PBEsol on HSE06 geometries run on gallium(III) nitride, vacancy–Mn complex (V(Ga)–Mn(Ga)), charge +2, spin 5/2, about Cs symmetry, nucleus: Ga with 4 N at 1.93 to 1.94 Å, 5.57 Å from the atom with the most spin, mean of 2 alike (remark: a state with opposed spins is lower; the ground state is unsure; not a gapped ground state in this method) finished: ⁶⁹Ga quadrupole coupling constant = 10.4 MHz, spin density integrated over the atom's Voronoi cell = -0.001 electrons